DFT results

formula & space group & case & theory & result \\
\hline
Pt4S3Se3Te2 & Pm & - & PBE+D3(BJ) & mean distance between the platinum site and the 6 closest atoms 2.587 angstrom \\
NbV$_{2}$TiO$_{8}$ & Immm & +1.5% shear strain between [100] and [001] & DFT (PBEsol) & calculated bandgap energy 0.00 eV \\